* Cl substituting for Si at the (211) twin boundary in C11b MoSi2, solute on the Si site 3.4 Å away from the interface plane, boundary area of 0.85 nm² per solute atom: r²SCAN (remark: not checked against measurements) energy change on moving the solute from a substitutional site in bulk MoSi2 to the segregation site 0.10 eV